Calculated properties

formula	symmetry	case	functional	result
A15 V3Pt	-	antimony incorporated on the platinum sublattice, substitution level 1/8	DFT-HSE06	D(E) averaged from about 0.4 eV below to about 0.4 eV above EF 0.633 states/eV per atom
tetragonal Co6AlGe	P4/mmm	neutral antisite cobalt on the germanium sublattice, 32-atom simulation cell	DFT-r2SCAN	D(E) averaged from about 0.4 eV below to about 0.4 eV above EF 0.732 states/eV per atom; spin polarization near the Fermi level -57.70 %; net magnetic moment of the simulation cell (spin only) 41.01 μ_B; maximum local spin moment 2.130 μ_B
cubic GdAuCu4	F-43m	zinc incorporated on the copper sublattice, substitution level 1/16	DFT-PBEsol	substitution energy E_sub -0.22 eV
tetragonal Y5AuTe4(001) slab	I4/m	thickness t = 9.1 Å	DFT-HSE06	D(E) averaged from about 0.2 eV below to about 0.2 eV above EF 0.488 states/eV per atom